Computed values

formula; symmetry; case; functional; remark; result
HgMn2S2Te; No. 119; -; PBEsol; not the ground state; ΔH_f -0.14 eV atom⁻¹
BiLi9Sb2; No. 71; +1.5% equibiaxial strain in (001), other strain components zero; r²SCAN; doubtful; electron band mass 0.35 m_0
Fe14CoCd; Cmmm; +2.4% biaxial strain in the (001) plane; r²SCAN; -; average volume per atom 12.5 Å³/atom
Cs2PtC6N6; P-31m; -; r²SCAN; -; average volume per atom 26.2 Å³/atom
C4H4N6Te5; No. 14; -; r2SCAN+D4; -; electron band mass 2.86 m_0
LaZrAgN; Cmcm; -; AM05; -; DOS within ~0.2 eV of E_F 0.644 states/eV per atom
As6La5Y; No. 12; -; r²SCAN; -; DOS within ~0.4 eV of E_F 0.084 states/eV per atom
O4SbSn; No. 119; -; MACE-MPA-0 (machine-learned potential); -; lowest optical phonon frequency at Γ (imaginary shown as negative) 119.3 cm⁻¹
AlHgInS2Te2; No. 5; -; PBEsol+D3(BJ); doubtful; electron band mass 0.20 m_0
Pb4Se2SnTe3; No. 166; -; PBEsol; -; average volume per atom 30.9 Å³/atom
CrPt9Ti2; No. 123; (110) biaxial strain, ε = -1%; MACE-MPA-0 (machine-learned potential); -; "E(ε) − E(0) 4.119 meV atom⁻¹; direction-averaged in-plane stress σ_ip (positive for tension) -4.341 GPa"
CoPd2PtSi5; No. 156; -; r2SCAN+rVV10; -; DOS within ~0.2 eV of E_F 0.347 states/eV per atom
AlHPRb; No. 186; -; HSE06; -; K_0 41 GPa
BiCa2O9ScSn2; No. 65; -; PBEsol; -; average volume per atom 13.2 Å³/atom
Ba6SSe3Te2; No. 12; -; WC; -; directional harmonic mean hole mass ⟨1/m_h*⟩⁻¹ 0.439 m_0
CuIn2Ni2; No. 164; -; SCAN; -; calculated electronic band gap 0.00 eV
LuO6SbSr2; No. 12; -; WC; -; calculated smallest direct gap 3.627 eV
CrCu3Pt4; No. 139; -; BEEF-vdW; doubtful: it includes the strain energy of another functional's geometry; ΔH_f -0.15 eV atom⁻¹
Al2PtTi6; No. 189; -; LAK; doubtful: it includes the strain energy of another functional's geometry; ΔH_f -0.48 eV atom⁻¹
NbCr8; I4/mmm; -; PET-OMat-S (machine-learned potential); without LO-TO splitting; ω_max(Γ) 344 cm⁻¹
Ge2In4La3; No. 12; -; MACE-MPA-0 (machine-learned potential); -; lowest optical phonon frequency at Γ (imaginary shown as negative) 35.35 cm⁻¹
Cd3MgSeTe3; No. 8; -; PBEsol; doubtful; total (electronic + ionic) dielectric constant 10.5
C4F6; R-3m; +3% biaxial strain in the (0001) plane; HSE06+D3; -; "calculated smallest direct gap 7.753 eV; E(ε) − E(0) -0.455 meV atom⁻¹; direction-averaged in-plane stress σ_ip (positive for tension) 0.430 GPa"
Pt4S3Se7V; No. 156; -; r2SCAN+D3(BJ); -; net magnetization 0.08 μB per atom